Si: silicon with 1 As added and 2 Si removed, structure 07a141 was studied in DFT (r2SCAN), where its energy referenced to the starting point equals -0.99 eV.